Calculations on one Kr atom in amorphous hydrogenated silicon with 10 at.% hydrogen content (simulated as H<sub>12</sub>Si<sub>108</sub>) (at one cell's bottleneck, in a ring of 8 Si atoms, centred 1.65 Å from the nearest atom of the undisturbed glass, closest contact Kr to H 2.54 Å, at the transition state) with r2SCAN+rVV10 (remark: a learned potential made the glass; bonds of the glass change; a lower path may be missing) yield a Bader effective charge of krypton of -0.08 e, a maximum atomic displacement of the glass of 1.89 Å, a glass deformation energy E<sub>def</sub> of 3.41 eV and a locked-in strain energy following removal of the guest species of 2.05 eV.